1. SrSbO2F (space group P21/m): r2SCAN with spin–orbit coupling magnitude of the valence-band spin splitting 0.00 meV, valence-band linear Rashba/Dresselhaus spin-splitting coefficient 0.00 eV Å, spin-splitting energy ΔE (CB) 0.00 meV, conduction-band spin-splitting constant α 0.00 eV Å
2. RaGd2PdO5 (space group P4/mbm): r2SCAN ⟨q_Bader⟩(Ra) 1.57 e, ⟨q_Bader⟩(Gd) 2.11 e, ⟨q_Bader⟩(Pd) 0.73 e, ⟨q_Bader⟩(O) -1.30 e